Calculated properties

wurtzite ZnO containing 8.33 at.% manganese relative to total cations, zero pressure, one Zn44Mn4O48 SQS by r2SCAN+rVV10 -> density 5.656 g/cm³
MoC in P-6m2, H bound to the C vacancy, H coordination: 6 Mo + 8 C, incl. E_f of the C vacancy, μ_H from H2(g), μ_C from elemental C by PBEsol on rescaled r2SCAN geometries (remark: not checked against measurements) -> solution energy (without zero-point energy) 1.93 eV, solution energy (with zero-point energy from r2SCAN) 1.93 eV
bare, unpassivated (001) surface of the C54 polymorph of TiSi2, Ru atom (bonded to 4 O, and to Si of the surface) of intact adsorbed RuO4, θ = 0.64 nm⁻² by r2SCAN on r2SCAN+rVV10 geometries (remark: the thin slab distorts; the surface is metastable, as it has a lower form; partly dissociated, with a bond stretched by over 18%; at best metastable, as a reacted form is lower; a bond of the surface opens) -> Bader charge of Ru (ground state) 0.56 e, Bader charge of Ru (with the core hole, counting its charge) 0.35 e, adsorbate's gain of Bader electrons with the core hole (which overstates the charge transfer) 1.00
HfZrO4 in Pc, hafnium-site gallium, spin-polarized, total moment 0 μB at charge state -1 and 1 μB at charge state -2 by r²SCAN (remark: one charge is never the lowest (negative U); one charge would lose its carrier to a band; from an extrapolated curve; such barriers missed their lab check, and real ones can be far lower) -> classical capture barrier from the configuration-coordinate curves (electron capture at charge -1) 0.36 eV, Marcus capture barrier (electron capture at charge -1) 0.35 eV
gas-phase dissociative ionization e⁻ + GaHMe2 → GaHMe⁺ + CH3 + 2 e⁻ by PBE0-D3(BJ)//ωB97X-D3(BJ) (remark: not checked against measurements) -> thermochemical threshold energy at 0 K 9.57 eV
amorphous HfO2 with 6.7 OH per nm², reaction HfCp(NMe2)3 → HfCp(NMe2)3* (between the inhibitors; HfCp(NMe2)3 = (cyclopentadienyl)tris(dimethylamido)hafnium) at a full inhibitor layer of 1,3-dimethylimidazol-2-ylidene (bound by IMe + H* → C5H9N2*; 0.8 per nm²), 1.19 nm² cell by optB88-vdW//r2SCAN+rVV10 (remark: not checked against measurements; one patch of a glass that a learned potential made; the top may be a constrained point on the way into the layer) -> transition-state energy (relative to the separated reactants) -1.06 eV, activation barrier (from the adsorbed state) 0.31 eV
Ga dangling bond (backed by two As and one O) with Si in place of the Ga near the interface of Al2O3 on cation-terminated In0.5Ga0.5As(001), 0.4 Å into In0.5Ga0.5As from interface 1 (cation-terminated top (001) face of In0.5Ga0.5As, in contact with Al2O3) by TASK (remark: one site in one model; shallow levels aren't counted; the defect moves or rebonds away from this site) -> stable charge with the Fermi level at the VBM of In0.5Ga0.5As 2 e, stable charge with the Fermi level at the CBM of In0.5Ga0.5As 0.00 e
layered hexagonal GaN doped with 25 cat% Sc, held flat, zero pressure, one Ga36Sc12N48 SQS by GGA-PBEsol (remark: the same calculation in HSE06 missed its lab check) -> calculated band gap (counting any defect levels) 1.6 eV
zinc-blende GaP in F-43m, gallium vacancy, q = 0, S = 3/2, approximately T_d symmetry by PBEsol on HSE06 geometries -> net spin on all the Ga atoms 0.36 electrons, net spin on all the P atoms 2.64 electrons
amorphous InGaZnO4 with a low mass density of 5.24 g cm⁻³, O atom (bonded to 2 In and 1 Zn; 3.19 Å from the defect) at interstitial H (charge -1; as H on metal; nearest metals Ga at 1.5 Å, Zn at 2.7 Å, Ga at 2.8 Å, Ga at 3.0 Å and In at 3.0 Å) by LAK on r2SCAN geometries (remark: such values missed their lab check; a learned potential made the glass; usually not the lowest form at this charge) -> quadrupole coupling C_Q of ¹⁷O 4.36 MHz
amorphous In-Ga oxide (In:Ga = 1:5), In atom (bonded to 5 O; 3.48 Å from the defect) at an O vacancy (charge 0; the missing O was bonded to 1 In and 3 Ga; nearest metals Ga at 1.3 Å, In at 2.2 Å, Ga at 2.4 Å, Ga at 3.0 Å and In at 3.5 Å) by HSE06 on r2SCAN geometries (remark: such values missed their lab check, which had only other elements; a learned potential made the glass) -> quadrupole coupling C_Q of ¹¹⁵In -204 MHz
NiPdP in P-62m, geometry optimized at the r²SCAN level by LAK + Boltzmann transport with a constant mean free path (remark: the same calculation in r2SCAN missed its lab check) -> apparent carrier density from the size of the mean Hall coefficient at 295 K 10.8 ×10²² cm⁻³, Hall mobility at 295 K per nm of mean free path 0.445 cm²/(V s)